{"formula": "an O vacancy near the interface of amorphous HfO2 on amorphous In3GaZn2O8", "case": "0.4 Å into the amorphous HfO2 from interface 1, at a site bonded to 2 Hf + 1 In + 1 Zn", "xc": "HISS", "remark": "one site in one model; shallow levels aren't counted; includes a wider rearrangement of the stack; a lower structure may be missing", "energetically favored charge state with the Fermi level at the top of the valence band of amorphous In3GaZn2O8 [e]": 2, "charge state of lowest formation energy at the conduction band minimum of amorphous In3GaZn2O8 [e]": 0.00}